Calculated properties

* the gas-phase dissociative ionization e⁻ + ZnEt(OH) → ZnEt⁺ + OH + 2 e⁻: B2GP-PLYP-D3(BJ)//ωB97X-D3(BJ) (remark: not checked against measurements) thermochemical threshold E<sub>th</sub>(0 K) 11.23 eV
* gas-phase reaction Si(NHiPr)(NMe2)3 → Si(NMe2)3 + NHiPr: a collision-limit estimate on ωB97M-V//PBE0-D3(BJ) (remark: not checked against measurements) common logarithm of an upper bound on the high-pressure-limit rate constant in s⁻¹ at 200 °C -28.4, common logarithm of an upper bound on the high-pressure-limit rate constant in s⁻¹ at 300 °C -19.7, common logarithm of an upper bound on the high-pressure-limit rate constant in s⁻¹ at 400 °C -13.6
* fluorite-type AuGa<sub>2</sub>: RPBE + Boltzmann transport with electron-phonon scattering (remark: the same calculation in r2SCAN missed its lab check on Hall coefficients for a constant mean free path) normal Hall coefficient at 295 K (low field, negative for n-type conduction) 0.761 ×10⁻¹⁰ m³/C, μ<sub>Hall</sub> (T = 295 K, e-ph scattering only) 6.5 cm²/Vs
* MgAl<sub>2</sub>O<sub>4</sub> glass, reaction Al-O + H2O → Al-OH + H-O of one molecule with one Al-O bond, single 1.83 Å bond picked for low TS energy, attacked Al 4-fold coordinated by O, leaving O 3-fold coordinated by Al with its other bonds at 112° and 131° to this one: transition-state theory on r2SCAN+rVV10 (remark: not checked against measurements; a learned potential made the glass; other bonds change too; the search is unsure in glasses with a metal; includes a lasting rearrangement of the glass; no tunnelling or back reaction) base-10 logarithm of the per-bond reaction rate in s⁻¹ under equilibrium with the gas phase (p = 1 bar, T = 400 °C) 4.9, base-10 logarithm of the per-bond reaction rate in s⁻¹ under equilibrium with the gas phase (p = 1 bar, T = 900 °C) 4.7
* rock-salt zirconium(III) nitride (Fm-3m, #225): PBEsol (remark: not checked against measurements) Sharvin conductance per unit area through the (001) plane 1.07 ×10¹⁵ S/m², Sharvin conductance per unit area through the (110) plane 1.15 ×10¹⁵ S/m², Sharvin conductance per unit area through the (111) plane 1.19 ×10¹⁵ S/m², ballistic conductance per area, mean over all planes 1.14 ×10¹⁵ S/m²
* the gas-phase reaction Al(CH3CH(CH2)CH3)2(N(CH3)2) → Al(CH3CH(CH2)CH2)(CH3CH(CH2)CH3) + HN(CH3)2: r2SCAN-D4//PBE0-D3(BJ) (remark: not checked against measurements) Δ<sub>r</sub>H(298 K) 192.0 kJ/mol
* monoclinic HfO2 (P21/c), interstitial C: HSE06 (remark: a further charge may be stable; a lower state may be missing; this method missed its lab check) max. stable charge state q 4 e, lowest value of q among the stable charge states 0.00 e
* aniline adsorbed on bare bixbyite In2O3(111), non-dissociative adsorption, θ = 0.56 nm⁻²: ωB97M-V//r2SCAN+rVV10 energy of adsorption, negative when adsorption is favorable -1.83 eV
* SiH<sub>2</sub>Cl<sub>2</sub> on a fluorinated rutile TiO<sub>2</sub>(110) slab with 5.2 terminal and 5.2 bridging F per square nanometre, non-dissociative adsorption, θ = 0.87 nm⁻²: rev-vdW-DF2//r2SCAN+rVV10 (remark: not checked against measurements; depends on the slab's thickness; the surface is metastable, as it has a lower form; at best metastable, as a reacted form is lower in r2SCAN+rVV10) energy of adsorption, negative when adsorption is favorable -0.28 eV
* bare copper(111), reaction Ru(EtCp)2 → C14H17Ru* + H* (by C-H scission; Ru(EtCp)2 = bis(ethylcyclopentadienyl)ruthenium) at a full inhibitor layer of methanesulfonic acid (bound by MeSO3H → CH3SO3* + ½ H2; 5.4 per nm²), less one molecule per cell,, A = 1.48 nm² per cell: r2SCAN+rVV10 (remark: the inhibitors move aside, over an unknown barrier; the reference layer relaxed to a lower form) net Bader charge of the reacting C atom at the TS -0.21 e, net Bader charge of the reacting H atom at the TS -0.14 e
* an isolated pair of neutral Nb atoms, lowest electronic state found, relative to the separate atoms: scalar-relativistic PBE0 (remark: not checked against measurements) E<sub>int</sub> at R = 0.3 Å 10162.0 eV, E<sub>int</sub> at R = 0.35 Å 6863.3 eV, E<sub>int</sub> at R = 0.4 Å 4890.4 eV, E<sub>int</sub> at R = 0.45 Å 3444.8 eV, E<sub>int</sub> at R = 0.5 Å 2465.5 eV, E<sub>int</sub> at R = 0.6 Å 1371.6 eV
* bare molybdenum(110), tetrakis(dimethylamido)hafnium adsorbed on a full inhibitor layer of bis(dimethylamino)dimethylsilane (bound by SiMe2(NMe2)2 → SiC6H17N2* + ½ H2; 2.0 per nm²), less one molecule per cell,, surface cell area 1.54 nm², p = 10 Pa: transition-state theory on rev-vdW-DF2//r2SCAN+rVV10 (remark: not checked against measurements; the inhibitors move aside, over an unknown barrier; with estimated vibrations) log10 of the equilibrium fractional coverage by the intact molecule at 250 °C, ignoring reactions -8.0